DFT results

Q: What does GGA-PBEsol give for TaNbVN3 (P3m1, #156)?
A: The bulk elastic modulus is 346 GPa.

Q: What does MACE-MPA-0 (machine-learned potential) give for Nb2PtAl3 (R-3m, #166)?
A: The bulk elastic modulus is 153 GPa.

Q: What does PET-MAD-S 1.6 (machine-learned potential) give for Ti3Nb3C2As2 (Cm, #8)?
A: The bulk elastic modulus is 167 GPa.

Q: What does PET-OMAD-S (machine-learned potential) give for CaPdAgSi2 (I-4m2, #119)?
A: The bulk elastic modulus is 99 GPa.

Task: estimate the PET-OMat-S+D3(BJ) (machine-learned potential) result for HgZnCdSSe2 (P1).
Answer: bulk elastic modulus 56 GPa

Task: estimate the MACE-MPA-0 (machine-learned potential) result for CaIr2SiGe (P4/nmm, #129).
Answer: bulk elastic modulus 142 GPa

Task: estimate the EAM (force field) result for Co4Fe4Pd3PtNi4 (C2/m, #12).
Answer: bulk elastic modulus 159 GPa

Task: estimate the GGA-PBEsol result for ordered Ta0.75Nb0.25W2 (Cm, #8).
Answer: bulk elastic modulus 282 GPa

Task: estimate the PET-OMat-S (machine-learned potential) result for Rb2K4SbBi (P-6m2, #187).
Answer: bulk elastic modulus 10 GPa

Task: estimate the rVV10 result for ordered HfS1.5Se0.5 (P21/m, #11).
Answer: bulk elastic modulus 38 GPa

Q: What does HISS give for half-Heusler TiPtGe (F-43m, #216)?
A: The bulk elastic modulus is 184 GPa.

Task: estimate the MACE-MPA-0 (machine-learned potential) result for La2RuNi3Si4 (P-4m2, #115).
Answer: bulk elastic modulus 104 GPa

Q: What does r²SCAN give for Bi6O8S (R-3, #148)?
A: The bulk elastic modulus is 18 GPa.

Task: estimate the MACE-MPA-0 (machine-learned potential) result for CoPd3Ni3 (R3m, #160).
Answer: bulk elastic modulus 180 GPa

Q: What does GGA-PBEsol give for Al3B2As5 (Imm2, #44)?
A: The bulk elastic modulus is 90 GPa.

Q: What does PET-MAD-S 1.6+D3(BJ) (machine-learned potential) give for LaGaSe2 (Pm)?
A: The bulk elastic modulus is 60 GPa.

Task: estimate the GGA-PBEsol result for Hf2B3 (Cmcm, #63).
Answer: bulk elastic modulus 232 GPa

Task: estimate the GGA-PBEsol result for LiAgCu16 (C2/m, #12).
Answer: bulk elastic modulus 149 GPa

Task: estimate the GGA-PBEsol result for TiTaW (P3m1, #156).
Answer: bulk elastic modulus 206 GPa

Task: estimate the LDA result for Sr4Mg3 (I4/mmm, #139).
Answer: bulk elastic modulus 20 GPa

Q: What does GGA-PBEsol give for Hf5TiPdSb (Pmm2, #25)?
A: The bulk elastic modulus is 128 GPa.

Task: estimate the r2SCAN+D3(BJ) result for In3GaS4 (Cm).
Answer: bulk elastic modulus 33 GPa

Task: estimate the PET-MAD-S 1.6 (machine-learned potential) result for WZnAl2 (I-4m2, #119).
Answer: bulk elastic modulus 158 GPa

Q: What does GGA-PBEsol give for Ti2Mo3Si3 (Ibam)?
A: The bulk elastic modulus is 214 GPa.

Q: What does PET-MAD-S 1.6 (machine-learned potential) give for In4GeS3 (I4/mmm, #139)?
A: The bulk elastic modulus is 61 GPa.

Q: What does PET-OMat-S (machine-learned potential) give for Pb3ZnSTe3 (Amm2, #38)?
A: The bulk elastic modulus is 29 GPa.

Task: estimate the PET-OMat-S (machine-learned potential) result for Y5ScP2As3Sb (Cm, #8).
Answer: bulk elastic modulus 73 GPa

Q: What does GGA-PBEsol give for FrLiHgSe2 (I-4m2)?
A: The bulk elastic modulus is 25 GPa.

Task: estimate the Stillinger-Weber (force field) result for CdHgZnSe3 (Cm, #8).
Answer: bulk elastic modulus 56 GPa

Q: What does GGA-PBEsol give for Sc3PdGaSn (I4/mmm, #139)?
A: The bulk elastic modulus is 86 GPa.

Task: estimate the GGA-PBEsol result for CsKNaP (P-3m1, #164).
Answer: bulk elastic modulus 10 GPa

Task: estimate the PET-MAD-S 1.6 (machine-learned potential) result for WRu2Al (Fm-3m).
Answer: bulk elastic modulus 224 GPa